Calculated properties

Q: What does LDA (VWN) give for SnGe$_{3}$Se$_{3}$Te in Pm, No. 6?
A: The theoretical smallest direct gap is 0.591 eV.

Q: What does GFN1-xTB (tight binding) give for Al$_{5}$PAs$_{3}$Sb in Imm2, No. 44 (remark: without LO-TO splitting)?
A: The highest zone-center phonon is 415 cm-1.

Q: What does SG4 give for ZnLi$_{2}$Br$_{2}$I$_{2}$ in P1, No. 1 (ε = +2% along [010], all other strain components zero)?
A: The hole mass (harmonic mean over directions) is 1.142 m_e, the energy relative to the unstrained cell is 0.526 meV/atom and the uniaxial stress, positive in tension is 0.328 GPa.

Q: What does rev-vdW-DF2 give for alpha-GeSe in Pnma, No. 62 (-0.75% [010] uniaxial strain)?
A: The electron effective mass is 0.23 m_e.